Computed values

PBEsol + Boltzmann transport with a constant relaxation time run on Y5Ni2Bi (I4/mcm), r2SCAN structure (remark: the same calculation in r2SCAN missed its lab check on Hall coefficients for a constant mean free path) finished: ordinary weak-field Hall coefficient at 295 K (negative if electron-like) (field along a) = 6.84 ×10⁻¹⁰ m³/C, ordinary weak-field Hall coefficient at 295 K (negative if electron-like) (field along c) = -7.15 ×10⁻¹⁰ m³/C, ordinary weak-field Hall coefficient at 295 K (negative if electron-like) (averaged over directions) = 2.18 ×10⁻¹⁰ m³/C
HSE06 + Boltzmann transport with a constant mean free path run on BaPtSn₃ (#107), r2SCAN-optimized geometry (remark: the same calculation in r2SCAN missed its lab check) finished: ordinary weak-field Hall coefficient at 295 K (negative if electron-like) (field along a) = 0.411 ×10⁻¹⁰ m³/C, ordinary weak-field Hall coefficient at 295 K (negative if electron-like) (field along c) = 6.28 ×10⁻¹⁰ m³/C, ordinary weak-field Hall coefficient at 295 K (negative if electron-like) (averaged over directions) = 2.37 ×10⁻¹⁰ m³/C
LAK + Boltzmann transport with a constant relaxation time run on La2Rh2Cd (P4/mbm), r2SCAN structure (remark: the same calculation in r2SCAN missed its lab check on Hall coefficients for a constant mean free path) finished: ordinary weak-field Hall coefficient at 295 K (negative if electron-like) (field along a) = -5.16 ×10⁻¹⁰ m³/C, ordinary weak-field Hall coefficient at 295 K (negative if electron-like) (field along c) = -10.2 ×10⁻¹⁰ m³/C, ordinary weak-field Hall coefficient at 295 K (negative if electron-like) (averaged over directions) = -6.83 ×10⁻¹⁰ m³/C
r2SCAN + Boltzmann transport with a constant relaxation time run on Nb₄CoP (#124), r2SCAN-optimized geometry (remark: this method missed its lab check on Hall coefficients for a constant mean free path; the mean Hall coefficient's sign depends on the scattering that is assumed) finished: ordinary weak-field Hall coefficient at 295 K (negative if electron-like) (field along a) = -6.73 ×10⁻¹⁰ m³/C, ordinary weak-field Hall coefficient at 295 K (negative if electron-like) (field along c) = -1.14 ×10⁻¹⁰ m³/C, ordinary weak-field Hall coefficient at 295 K (negative if electron-like) (averaged over directions) = -4.87 ×10⁻¹⁰ m³/C
r2SCAN + Boltzmann transport with a constant mean free path run on SrIrIn₂ (#63), r2SCAN-optimized geometry with lattice parameters a < c < b (remark: this method missed its lab check; the mean Hall coefficient's sign depends on the scattering that is assumed; the bands' parts of the mean Hall coefficient nearly cancel, so unequal scattering could change even its sign; so anisotropic that a polycrystal's value can lie far from the mean) finished: ordinary weak-field Hall coefficient at 295 K (negative if electron-like) (field along a) = -5.61 ×10⁻¹⁰ m³/C, ordinary weak-field Hall coefficient at 295 K (negative if electron-like) (field along b) = 0.722 ×10⁻¹⁰ m³/C, ordinary weak-field Hall coefficient at 295 K (negative if electron-like) (field along c) = 2.31 ×10⁻¹⁰ m³/C, ordinary weak-field Hall coefficient at 295 K (negative if electron-like) (averaged over directions) = -0.857 ×10⁻¹⁰ m³/C
LAK + Boltzmann transport with a constant mean free path run on Hf3Cu4Si4 (Immm), r2SCAN structure, axes a < b < c (remark: the same calculation in r2SCAN missed its lab check) finished: ordinary weak-field Hall coefficient at 295 K (negative if electron-like) (field along a) = -0.995 ×10⁻¹⁰ m³/C, ordinary weak-field Hall coefficient at 295 K (negative if electron-like) (field along b) = 2.79 ×10⁻¹⁰ m³/C, ordinary weak-field Hall coefficient at 295 K (negative if electron-like) (field along c) = 5.49 ×10⁻¹⁰ m³/C, ordinary weak-field Hall coefficient at 295 K (negative if electron-like) (averaged over directions) = 2.43 ×10⁻¹⁰ m³/C
LAK + Boltzmann transport with a constant relaxation time run on Ca₂Pd₃Ge (#166), r2SCAN-optimized geometry (remark: the same calculation in r2SCAN missed its lab check on Hall coefficients for a constant mean free path; a component's sign depends on the scattering that is assumed) finished: ordinary weak-field Hall coefficient at 295 K (negative if electron-like) (field along a) = -1.78 ×10⁻¹⁰ m³/C, ordinary weak-field Hall coefficient at 295 K (negative if electron-like) (field along c) = -1.09 ×10⁻¹⁰ m³/C, ordinary weak-field Hall coefficient at 295 K (negative if electron-like) (averaged over directions) = -1.55 ×10⁻¹⁰ m³/C
r2SCAN + Boltzmann transport with electron-phonon scattering run on B2 ScZn (#221) (remark: this method missed its lab check on Hall coefficients for a constant mean free path; may not be converged) finished: ordinary weak-field Hall coefficient at 295 K (negative if electron-like) = -0.051 ×10⁻¹⁰ m³/C, phonon-limited Hall mobility at 295 K = 0.25 cm²/(V s)
r2SCAN + SOC + Boltzmann transport with a constant mean free path run on Nb₄B₃C₂ (#63), r2SCAN-relaxed structure, c < a < b (remark: the same calculation in r2SCAN missed its lab check; so anisotropic that a polycrystal's value can lie far from the mean) finished: ordinary weak-field Hall coefficient at 295 K (negative if electron-like) (field along a) = -4.70 ×10⁻¹⁰ m³/C, ordinary weak-field Hall coefficient at 295 K (negative if electron-like) (field along b) = -5.62 ×10⁻¹⁰ m³/C, ordinary weak-field Hall coefficient at 295 K (negative if electron-like) (field along c) = -5.02 ×10⁻¹⁰ m³/C, ordinary weak-field Hall coefficient at 295 K (negative if electron-like) (averaged over directions) = -5.11 ×10⁻¹⁰ m³/C
r2SCAN + Boltzmann transport with a constant mean free path run on AuTl2 (I4/mcm), r2SCAN structure (remark: this method missed its lab check; the bands' parts of the mean Hall coefficient nearly cancel, so unequal scattering could change even its sign) finished: ordinary weak-field Hall coefficient at 295 K (negative if electron-like) (field along a) = -3.42 ×10⁻¹⁰ m³/C, ordinary weak-field Hall coefficient at 295 K (negative if electron-like) (field along c) = -0.918 ×10⁻¹⁰ m³/C, ordinary weak-field Hall coefficient at 295 K (negative if electron-like) (averaged over directions) = -2.58 ×10⁻¹⁰ m³/C
r2SCAN + SOC + Boltzmann transport with a constant mean free path run on AuCu3-type YIn₃ (#221), r2SCAN-optimized geometry (remark: the same calculation in r2SCAN missed its lab check) finished: ordinary weak-field Hall coefficient at 295 K (negative if electron-like) = -0.791 ×10⁻¹⁰ m³/C
PBEsol + Boltzmann transport with a constant relaxation time run on ZrGa (#141), r2SCAN-optimized geometry (remark: the same calculation in r2SCAN missed its lab check on Hall coefficients for a constant mean free path; the mean Hall coefficient's sign depends on the scattering that is assumed; so anisotropic that a polycrystal's value can lie far from the mean) finished: ordinary weak-field Hall coefficient at 295 K (negative if electron-like) (field along a) = 0.317 ×10⁻¹⁰ m³/C, ordinary weak-field Hall coefficient at 295 K (negative if electron-like) (field along c) = 0.969 ×10⁻¹⁰ m³/C, ordinary weak-field Hall coefficient at 295 K (negative if electron-like) (averaged over directions) = 0.534 ×10⁻¹⁰ m³/C
r2SCAN + SOC + Boltzmann transport with a constant relaxation time run on Cs₂In₃ (#139), r2SCAN-optimized geometry (remark: the same calculation in r2SCAN missed its lab check on Hall coefficients for a constant mean free path; its Fermi surface is small, so slight doping could change this greatly; it has a gap, or nearly one, in some functional, so may be no metal; the mean Hall coefficient's sign depends on the scattering that is assumed; may not be converged; so anisotropic that a polycrystal's value can lie far from the mean) finished: ordinary weak-field Hall coefficient at 295 K (negative if electron-like) (field along a) = 65.2 ×10⁻¹⁰ m³/C, ordinary weak-field Hall coefficient at 295 K (negative if electron-like) (field along c) = -3100 ×10⁻¹⁰ m³/C, ordinary weak-field Hall coefficient at 295 K (negative if electron-like) (averaged over directions) = -990 ×10⁻¹⁰ m³/C
HSE06 + Boltzmann transport with a constant mean free path run on La₂Zn₁₇ (#166), r2SCAN-optimized geometry (remark: the same calculation in r2SCAN missed its lab check) finished: ordinary weak-field Hall coefficient at 295 K (negative if electron-like) (field along a) = 2.70 ×10⁻¹⁰ m³/C, ordinary weak-field Hall coefficient at 295 K (negative if electron-like) (field along c) = 3.71 ×10⁻¹⁰ m³/C, ordinary weak-field Hall coefficient at 295 K (negative if electron-like) (averaged over directions) = 3.04 ×10⁻¹⁰ m³/C
PBEsol + Boltzmann transport with a constant mean free path run on Heusler YPd₂Pb (#225), r2SCAN-optimized geometry (remark: the same calculation in r2SCAN missed its lab check; the lattice has imaginary phonons at 295 K in one or more functionals) finished: ordinary weak-field Hall coefficient at 295 K (negative if electron-like) = 2.48 ×10⁻¹⁰ m³/C
HSE06 + Boltzmann transport with a constant relaxation time run on Ti₃O (#163), r2SCAN-optimized geometry (remark: the same calculation in r2SCAN missed its lab check on Hall coefficients for a constant mean free path; the mean Hall coefficient's sign depends on the scattering that is assumed; so anisotropic that a polycrystal's value can lie far from the mean) finished: ordinary weak-field Hall coefficient at 295 K (negative if electron-like) (field along a) = -9.56 ×10⁻¹⁰ m³/C, ordinary weak-field Hall coefficient at 295 K (negative if electron-like) (field along c) = 12.0 ×10⁻¹⁰ m³/C, ordinary weak-field Hall coefficient at 295 K (negative if electron-like) (averaged over directions) = -2.37 ×10⁻¹⁰ m³/C
r2SCAN + Boltzmann transport with electron-phonon scattering run on ScNiGa₂ (#63), axes a < c < b (remark: this method missed its lab check on Hall coefficients for a constant mean free path) finished: ordinary weak-field Hall coefficient at 295 K (negative if electron-like) (field along a) = 0.593 ×10⁻¹⁰ m³/C, ordinary weak-field Hall coefficient at 295 K (negative if electron-like) (field along b) = 5.14 ×10⁻¹⁰ m³/C, ordinary weak-field Hall coefficient at 295 K (negative if electron-like) (field along c) = 3.64 ×10⁻¹⁰ m³/C, ordinary weak-field Hall coefficient at 295 K (negative if electron-like) (averaged over directions) = 3.12 ×10⁻¹⁰ m³/C, phonon-limited Hall mobility at 295 K (from the means over directions) = 16 cm²/(V s)
r2SCAN + SOC + Boltzmann transport with a constant mean free path run on HfNiGe (#62), structure optimized with r2SCAN, axes chosen so that c > a > b (remark: the same calculation in r2SCAN missed its lab check; so anisotropic that a polycrystal's value can lie far from the mean) finished: ordinary weak-field Hall coefficient at 295 K (negative if electron-like) (field along a) = -155 ×10⁻¹⁰ m³/C, ordinary weak-field Hall coefficient at 295 K (negative if electron-like) (field along b) = 3.80 ×10⁻¹⁰ m³/C, ordinary weak-field Hall coefficient at 295 K (negative if electron-like) (field along c) = 98.2 ×10⁻¹⁰ m³/C, ordinary weak-field Hall coefficient at 295 K (negative if electron-like) (averaged over directions) = -17.8 ×10⁻¹⁰ m³/C
r2SCAN + SOC + Boltzmann transport with a constant relaxation time run on Ta2B (I4/mcm), r2SCAN structure (remark: the same calculation in r2SCAN missed its lab check on Hall coefficients for a constant mean free path; the lattice has imaginary phonons at 295 K in one or more functionals; so anisotropic that a polycrystal's value can lie far from the mean) finished: ordinary weak-field Hall coefficient at 295 K (negative if electron-like) (field along a) = -0.771 ×10⁻¹⁰ m³/C, ordinary weak-field Hall coefficient at 295 K (negative if electron-like) (field along c) = 3.15 ×10⁻¹⁰ m³/C, ordinary weak-field Hall coefficient at 295 K (negative if electron-like) (averaged over directions) = 0.536 ×10⁻¹⁰ m³/C
r2SCAN + SOC + Boltzmann transport with a constant relaxation time run on A15 Nb₃Sb, r2SCAN-optimized geometry (remark: the same calculation in r2SCAN missed its lab check on Hall coefficients for a constant mean free path; the mean Hall coefficient's sign depends on the scattering that is assumed) finished: ordinary weak-field Hall coefficient at 295 K (negative if electron-like) = 1.56 ×10⁻¹⁰ m³/C
r2SCAN + SOC + Boltzmann transport with a constant mean free path run on BaTl₄ (#12), r2SCAN-optimized geometry with lattice parameters b < c < a (remark: the same calculation in r2SCAN missed its lab check) finished: ordinary weak-field Hall coefficient at 295 K (negative if electron-like) (averaged over directions) = -0.999 ×10⁻¹⁰ m³/C
LAK + Boltzmann transport with a constant relaxation time run on YAgSn (#186), r2SCAN-optimized geometry (remark: the same calculation in r2SCAN missed its lab check on Hall coefficients for a constant mean free path; the mean Hall coefficient's sign depends on the scattering that is assumed; so anisotropic that a polycrystal's value can lie far from the mean) finished: ordinary weak-field Hall coefficient at 295 K (negative if electron-like) (field along a) = 43.2 ×10⁻¹⁰ m³/C, ordinary weak-field Hall coefficient at 295 K (negative if electron-like) (field along c) = 68.1 ×10⁻¹⁰ m³/C, ordinary weak-field Hall coefficient at 295 K (negative if electron-like) (averaged over directions) = 51.5 ×10⁻¹⁰ m³/C
LAK + Boltzmann transport with a constant mean free path run on D023 Al3Zr (I4/mmm), r2SCAN structure (remark: the same calculation in r2SCAN missed its lab check; a component's sign depends on the scattering that is assumed) finished: ordinary weak-field Hall coefficient at 295 K (negative if electron-like) (field along a) = -2.09 ×10⁻¹⁰ m³/C, ordinary weak-field Hall coefficient at 295 K (negative if electron-like) (field along c) = 1.24 ×10⁻¹⁰ m³/C, ordinary weak-field Hall coefficient at 295 K (negative if electron-like) (averaged over directions) = -0.980 ×10⁻¹⁰ m³/C
LAK + Boltzmann transport with a constant mean free path run on PdSb₂ (#205), r2SCAN-optimized geometry (remark: the same calculation in r2SCAN missed its lab check) finished: ordinary weak-field Hall coefficient at 295 K (negative if electron-like) = 8.39 ×10⁻¹⁰ m³/C
r2SCAN + Boltzmann transport with a constant mean free path run on tetragonal YC₂, r2SCAN-optimized geometry (remark: this method missed its lab check) finished: ordinary weak-field Hall coefficient at 295 K (negative if electron-like) (field along a) = -2.76 ×10⁻¹⁰ m³/C, ordinary weak-field Hall coefficient at 295 K (negative if electron-like) (field along c) = -2.06 ×10⁻¹⁰ m³/C, ordinary weak-field Hall coefficient at 295 K (negative if electron-like) (averaged over directions) = -2.52 ×10⁻¹⁰ m³/C
r2SCAN + SOC + Boltzmann transport with a constant relaxation time run on RhSi (#14), r2SCAN-optimized geometry with lattice parameters a < b < c (remark: the same calculation in r2SCAN missed its lab check on Hall coefficients for a constant mean free path) finished: ordinary weak-field Hall coefficient at 295 K (negative if electron-like) (averaged over directions) = 18.9 ×10⁻¹⁰ m³/C
LAK + Boltzmann transport with a constant mean free path run on NaCu₄Sb₂ (#166), r2SCAN-optimized geometry (remark: the same calculation in r2SCAN missed its lab check; the mean Hall coefficient's sign depends on the scattering that is assumed; so anisotropic that a polycrystal's value can lie far from the mean; numerically unsure, as it hardly conducts in one direction) finished: ordinary weak-field Hall coefficient at 295 K (negative if electron-like) (field along a) = 18.5 ×10⁻¹⁰ m³/C, ordinary weak-field Hall coefficient at 295 K (negative if electron-like) (field along c) = 5.21 ×10⁻¹⁰ m³/C, ordinary weak-field Hall coefficient at 295 K (negative if electron-like) (averaged over directions) = 14.1 ×10⁻¹⁰ m³/C
PBEsol + Boltzmann transport with a constant relaxation time run on shandite-type Ni₃Sn₂S₂, r2SCAN-optimized geometry (remark: the same calculation in r2SCAN missed its lab check on Hall coefficients for a constant mean free path) finished: ordinary weak-field Hall coefficient at 295 K (negative if electron-like) (field along a) = -13.2 ×10⁻¹⁰ m³/C, ordinary weak-field Hall coefficient at 295 K (negative if electron-like) (field along c) = -17.9 ×10⁻¹⁰ m³/C, ordinary weak-field Hall coefficient at 295 K (negative if electron-like) (averaged over directions) = -14.8 ×10⁻¹⁰ m³/C
r2SCAN + Boltzmann transport with a constant relaxation time run on CaTl₃ (#221), r2SCAN-optimized geometry (remark: this method missed its lab check on Hall coefficients for a constant mean free path) finished: ordinary weak-field Hall coefficient at 295 K (negative if electron-like) = -1.18 ×10⁻¹⁰ m³/C
HSE06 + Boltzmann transport with a constant relaxation time run on Hf₅CuSb₃ (#193), r2SCAN-optimized geometry (remark: the same calculation in r2SCAN missed its lab check on Hall coefficients for a constant mean free path; so anisotropic that a polycrystal's value can lie far from the mean) finished: ordinary weak-field Hall coefficient at 295 K (negative if electron-like) (field along a) = 4.49 ×10⁻¹⁰ m³/C, ordinary weak-field Hall coefficient at 295 K (negative if electron-like) (field along c) = -19.8 ×10⁻¹⁰ m³/C, ordinary weak-field Hall coefficient at 295 K (negative if electron-like) (averaged over directions) = -3.60 ×10⁻¹⁰ m³/C
r2SCAN + Boltzmann transport with a constant mean free path run on 1T-CoTe₂, r2SCAN-optimized geometry (remark: this method missed its lab check; without dispersion, so weakly bound layers or chains may lie too far apart; so anisotropic that a polycrystal's value can lie far from the mean) finished: ordinary weak-field Hall coefficient at 295 K (negative if electron-like) (field along a) = 2.59 ×10⁻¹⁰ m³/C, ordinary weak-field Hall coefficient at 295 K (negative if electron-like) (field along c) = 4.07 ×10⁻¹⁰ m³/C, ordinary weak-field Hall coefficient at 295 K (negative if electron-like) (averaged over directions) = 3.08 ×10⁻¹⁰ m³/C
LAK + Boltzmann transport with a constant mean free path run on Hf3Cu4Si2 (P-62m), r2SCAN structure (remark: the same calculation in r2SCAN missed its lab check; the mean Hall coefficient's sign depends on the scattering that is assumed) finished: ordinary weak-field Hall coefficient at 295 K (negative if electron-like) (field along a) = -4.61 ×10⁻¹⁰ m³/C, ordinary weak-field Hall coefficient at 295 K (negative if electron-like) (field along c) = 8.34 ×10⁻¹⁰ m³/C, ordinary weak-field Hall coefficient at 295 K (negative if electron-like) (averaged over directions) = -0.293 ×10⁻¹⁰ m³/C